compound, space group, theory, remark, magnetization M [μ_B/atom]
Ra4SnSiS8, "Pmc2_1, no. 26", r²SCAN+rVV10, -, 0.00
Mn8Ni9Al18Bi, C2/m, r²SCAN, the magnetic order is undecided, 0.69
ZnBeSi2N4, "Pc, no. 7", HSE06, -, 0.00
BaAu5Ga3, Cmcm, r²SCAN, -, 0.00
zinc-blende common salt, -, r²SCAN, -, 0.00
CeSb2, Cmce, r²SCAN+rVV10, the magnetic order is undecided, 0.29
LiInAl4S8, "F-43m, no. 216", r²SCAN, -, 0.00
iron(II) diphosphate, "P-1, no. 2", HSE06, -, 0.00